compound; symmetry; method; K_0 [GPa]
Ti4Ni11Pt; C2/m; r²SCAN; 217
NaTmZrSe4; P2/c; r2SCAN+rVV10; 34
Pd4Se; P-421c; r²SCAN; 149
Ni8GaAl; Amm2; r²SCAN; 204
platinum monosilicide; I4/mcm; r²SCAN; 137
MgSc2HfTe6; Fdd2; r2SCAN+rVV10; 40
Cs2InAlF6; Fm-3m; r²SCAN; 42
Mg2ZnO3; Immm; r2SCAN+rVV10; 178
Nd4Si4O5N6; P2_13; r²SCAN; 132
Ta4Nb3Te14; C2/m; r2SCAN+rVV10; 41
TiTaC; I41md; r²SCAN; 205
ScMoGe; P-62m; r²SCAN; 142
Ru7IrO16; Immm; r²SCAN; 265
Ti5WPt7Ge5Sb2; P1; r²SCAN; 154
In2Te2Se; Imm2; r2SCAN+rVV10; 25
mercury(II) metavanadate; C2/m; r2SCAN+rVV10; 91
Y4NiV3O16; C222; r2SCAN+U; 135
Sr8Sb5Br; I-4; r2SCAN+rVV10; 34
Ti5MoN6; P4/mmm; r²SCAN; 295
MnW6ReSe16; Amm2; r2SCAN+rVV10; 49
Zn3Se2S; Imm2; r2SCAN+rVV10; 72
BiCu15CdZn8Ge7S32; P-4; r²SCAN; 79
Sr6YAl(BO3)6; R-3; r²SCAN; 93
HfCo2Zn; Fm-3m; r²SCAN; 141